Calculated properties

crystal & space group & method & remark & maximum zone-center phonon frequency (no LO-TO splitting) [cm⁻¹] \\
\hline
Zr$_2$V$_3$Cu & R$\bar{3}$m & PET-OMat-S (machine-learned potential) & without LO-TO splitting & 263 \\
TiPt$_6$Sn & P4/mmm & HSE & without LO-TO splitting & 235 \\
TaMnAu$_6$ & C2/m & PET-OMat-S (machine-learned potential) & without LO-TO splitting & 157 \\
MgMn$_4$SeTe$_4$ & R3m & PET-OMat-S+D3(BJ) (machine-learned potential) & without LO-TO splitting & 280 \\
In$_2$VF$_6$ & C2/m & PET-OMat-S (machine-learned potential) & without LO-TO splitting & 576 \\
V6CuCo & Pm-3 & SevenNet-l3i5 (machine-learned potential) & without LO-TO splitting & 266 \\
CaPbC$_2$O$_6$ & R$\bar{3}$ & MACE-MPA-0 (machine-learned potential) & without LO-TO splitting & 1392 \\
Cd$_3$Al$_2$Se$_6$ & R3 & MACE-MPA-0 (machine-learned potential) & without LO-TO splitting & 339 \\
FeCoPtNi$_5$ & Pmm2 & PET-OMat-S (machine-learned potential) & without LO-TO splitting & 267 \\
Nb$_{15}$Ga & Pm$\bar{3}$m & MACE-MPA-0 (machine-learned potential) & without LO-TO splitting & 211 \\
NiCu6Al & P4/mmm & GGA-PBEsol & without LO-TO splitting & 306 \\
ordered Hg$_{0.5}$Zn$_{0.5}$S$_{0.25}$Se$_{0.75}$ & R3m & PET-OMAD-S (machine-learned potential) & without LO-TO splitting & 275 \\
Hf2AuNiCu2In2 & P-4m2 & HSE & without LO-TO splitting & 187 \\
RbGaHf2O6 & P4/mmm & GGA-PBEsol & without LO-TO splitting & 758 \\
Pd3Co2 & Cmmm & GGA-PBEsol & without LO-TO splitting & 279 \\
Ti$_4$CrS$_4$ & I4/m & MACE-MPA-0 (machine-learned potential) & without LO-TO splitting & 286 \\
ordered Li$_3$As$_{0.5}$Sb$_{0.5}$ & P$\bar{6}$m2 & GGA-PBEsol & without LO-TO splitting & 464 \\
PtPd$_2$In & P4/mmm & GGA-PBEsol & without LO-TO splitting & 200 \\
Hf3ScBi2As2 & P3m1 & GGA-PBEsol & without LO-TO splitting & 256 \\
K$_2$LiCrH$_6$ & P$\bar{3}$m1 & WC & without LO-TO splitting & 1518 \\
Cs$_2$InH$_4$F & P4/mmm & SevenNet-0 (machine-learned potential) & without LO-TO splitting & 1452 \\
WNi$_7$ & P$\bar{6}$m2 & MACE-MPA-0 (machine-learned potential) & without LO-TO splitting & 258 \\
Ba$_2$SrZr$_3$O$_9$ & Cmm2 & SevenNet-l3i5 (machine-learned potential) & without LO-TO splitting & 756 \\
KSc$_2$NbO$_6$ & R3 & MACE-MPA-0 (machine-learned potential) & without LO-TO splitting & 663 \\
InCdTiCl6 & P312 & r²SCAN & without LO-TO splitting & 302 \\
AuNi$_4$ & Immm & MACE-MPA-0 (machine-learned potential) & without LO-TO splitting & 239 \\
Co$_2$NiCu$_2$ & R$\bar{3}$m & EAM (force field) & without LO-TO splitting & 300 \\
Ta$_3$Ru$_3$AgAl & Pmm2 & GGA-PBEsol & without LO-TO splitting & 345 \\
Pt$_3$Cu$_2$Al & Cmmm & GGA-PBEsol & without LO-TO splitting & 332 \\
CTe2 & Pnma & LDA & without LO-TO splitting & 1091 \\
Cd$_4$Pb$_3$S$_6$Se & R3m & PET-MAD-S 1.6 (machine-learned potential) & without LO-TO splitting & 292 \\
TaPd$_8$ & I4/mmm & GGA-PBEsol & without LO-TO splitting & 219 \\